Computed values

Ni$_2$LaP$_2$(103) surface in I4/mmm, no. 139; RPBE; DFT (RPBE) adsorption energy for H*: 0.14 eV; DFT (RPBE) adsorption energy for S*: -1.11 eV; ΔE_H* − ΔE_S* (RPBE): 1.25 eV
Ca$_{14}$YRuO$_{32}$ in I-4m2, no. 119; HSE06; calculated E$_g$: 1.49 eV
Ir$_3$Mg$_2$Te$_6$ in P-31m, no. 162; PBEsol; total magnetic moment per atom: 0.00 μB per atom
PaCu$_2$KSe$_4$ in C2/m, no. 12; r2SCAN; total magnetic moment per atom: 0.00 μB per atom
NiAs-type AlAs in P63/mmc, (11-22) surface; r2SCAN; vacuum work function: 5.07 eV
Sr15Ta8MoO24N8 in P1; r2SCAN; bulk modulus B: 124 GPa
Mg$_3$Ba$_2$F$_{10}$ in C2/m, no. 12; HSE06; calculated E$_g$: 9.48 eV
In$_2$MgO$_4$(001) surface in P4$_1$22, no. 91; r2SCAN (remark: may be polar); γ$_{surf}$: 1.85 J/m^2
Be$_2$RaAs$_2$ in P-3m1, no. 164; r2SCAN; energy cost of the most favourable interchange of two atoms of different species: 1.33 eV
CuLiP$_2$N$_4$ in I-4, no. 82, gap: HSE06, wavelength: 589, thickness: 500; r2SCAN; calculated E$_P$ at the smallest direct gap: 0.00 eV
Pa3O in Immm, (031) surface; r2SCAN; vacuum work function: 3.16 eV
Al$_2$Sr$_3$N$_4$ in Pnna, no. 52; r2SCAN; calculated E$_g$: 2.43 eV
Sn$_7$H in P-3m1, no. 164; r2SCAN+rVV10; interlayer slip barrier per unit area: 9.81 meV/Å^2; interlayer sliding barrier (at the harder gap if there are two): 9.81 meV/Å^2
Zr$_5$Ge$_2$Si in I4/mcm, no. 140; r2SCAN; modulus of elasticity in shear: 61 GPa; elastic modulus (E): 159 GPa
Bi$_2$Ge$_3$Te$_6$ in R-3m, no. 166; r2SCAN+rVV10; formation energy from the elements: -0.13 eV atom⁻¹ [experimental value: formation enthalpy -234 kJ/mol]
Al$_{20}$Ti$_2$Sr in Fd-3m, no. 227, H at an interstitial site; r2SCAN; binding energy of a single interstitial H atom: -0.32 eV; relaxation volume of one H interstitial: 3.2 Å3; H-induced change in net cell magnetic moment (one atom added): 0.00 μ_B
SnIr$_3$Y$_3$ in Cmcm, no. 63; r2SCAN; formation energy from the elements: -0.86 eV atom⁻¹
DyAl3C3 in Pnma; r2SCAN+rVV10; crystallographic density D$_x$: 5.33 g/cm^3; energy relative to competing phases: -108 meV/atom
BiAlWO6 in P21/c; r2SCAN; bulk modulus B: 131 GPa
BeZnI$_4$ in Pnma, no. 62; r2SCAN+rVV10; V/N: 34.4 A^3/atom
LuHfTaO6 in P21/c; HSE06; calculated minimum direct energy gap: 6.09 eV; crystallographic density D$_x$: 9.33 g/cm^3; energy relative to competing phases: 28 meV/atom
Li8HfO6 in R-3, (2-1-13) surface; r2SCAN; E$_{ad}$ (intact CH$_4$, r2SCAN): -0.10 eV
CuNiSb$_2$(01-12) surface in P-3m1, no. 164, NSP calculation; r2SCAN; γ$_{surf}$: 0.76 J/m^2
Ag8BeV7F48 in C2/m; r2SCAN; V/N: 14.1 A^3/atom
TiWP$_3$O$_{12}$ in R3c, no. 161; r2SCAN+U; energy to create one oxygen vacancy on a crystal facet: 3.27 eV
NiBiO$_3$ in R3c, no. 161; r2SCAN+U; modulus of elasticity in shear: 62 GPa; elastic modulus (E): 159 GPa
Co$_2$FeMn in P4/mmm, no. 123; r2SCAN; site magnetic moment (max.): 3.25 μ_B; volume magnetization μ$_{0M}$: 2.33 T; magnitude of the spin polarization at the Fermi level: 20 %; ferromagnetic stabilization energy relative to the lowest competing magnetic order: 254 meV per magnetic atom
Tc8NiPd in Amm2; r2SCAN; V/N: 13.9 A^3/atom
Ta$_3$IrIn$_3$Bi$_8$AsO$_{28}$(011) surface in P1, no. 1; r2SCAN; γ$_{surf}$: 0.81 J/m^2
Nb$_7$HfK$_8$O$_{24}$(12-32) surface in R3m, no. 160; r2SCAN; γ$_{surf}$: 1.03 J/m^2
Ir$_2$LaSi$_2$(103) surface in I4/mmm, no. 139; PBEsol; γ$_{surf}$: 1.71 J/m^2
Al$_5$As$_3$S$_3$(010) surface in I2$_1$2$_1$2$_1$, no. 24; r2SCAN+rVV10 (remark: may be polar); γ$_{surf}$: 1.06 J/m^2